DFT results

Within HSE06, Hg_Au (site 2 of 2) in Au₂Ba₆IrPt (space group No. 146) (x_Hg = 12.5%) is found to have an average DOS within approximately ±0.4 eV of the Fermi level of 0.568 states/eV per atom.